Simulation summary

Sn$_{6}$S in P-31c
functional: r2SCAN+rVV10
remark: doubtful
mean density of states in a window of roughly ±0.4 eV centred on E$_{F}$: 0.437 states/eV per atom

Ti$_{6}$SeS$_{5}$ in P-6m2, (0001) biaxial strain, ε = +0.75%
functional: PW91
mean density of states in a window of roughly ±0.4 eV centred on E$_{F}$: 0.603 states/eV per atom

HfW$_{5}$CN$_{5}$ in P3m1, lattice fixed to that of Ti$_{5}$HfCN$_{5}$
functional: PBEsol
mean density of states in a window of roughly ±0.4 eV centred on E$_{F}$: 0.459 states/eV per atom

TlFe$_{2}$ in Cmmm
functional: BLYP
remark: not the ground state
mean density of states in a window of roughly ±0.4 eV centred on E$_{F}$: 0.921 states/eV per atom
maximum local spin moment: 2.290 Bohr magnetons